HSE06 gives In2B5N6P (R3m, No. 160) (in the Ga2B5N6P lattice) a calculated bandgap of 0.00 eV.